Task: estimate the r2SCAN result for Cs$_3$SeO$_4$H in #215.
Answer: average high-frequency dielectric constant 2.573, n$_∞$ (orientational average) 1.604 and birefringence (n$_e$ − n$_o$) 0.000

Q: What does PBEsol give for MgHg2Zn3S6 in Cm (remark: doubtful)?
A: The average high-frequency dielectric constant is 6.699 and the n$_∞$ (orientational average) is 2.588.

Task: estimate the r2SCAN result for NaBeSb in #194.
Answer: average high-frequency dielectric constant 8.533 and n$_∞$ (orientational average) 2.921

Task: estimate the LDA result for SrNiTeO6 in P312 (remark: doubtful).
Answer: average high-frequency dielectric constant 5.447 and n$_∞$ (orientational average) 2.334

Q: What does PBEsol+D3(BJ) give for CaMg2CdO4 in Cmmm (+3% biaxial strain in the (001) plane, other dimensions held)?
A: The average high-frequency dielectric constant is 4.180 and the n$_∞$ (orientational average) is 2.045.

Task: estimate the r2SCAN result for gallium oxide in #62 (remark: doubtful: the cells may differ in a second way, such as a distortion that only some of them made, so their differences needn't come from the stated change).
Answer: average high-frequency dielectric constant 3.550
In the lab, Ga2O3 (C2/m) shows an electronic permittivity of 3.7 (square of refractive index).

Q: What does HLE16 give for HfRuI$_6$ in #162 (remark: doubtful)?
A: The average high-frequency dielectric constant is 4.908 and the n$_∞$ (orientational average) is 2.215.

Q: What does PBEsol give for Ba$_4$RhAsCl$_2$ in #10 (remark: doubtful)?
A: The average high-frequency dielectric constant is 7.268 and the n$_∞$ (orientational average) is 2.696.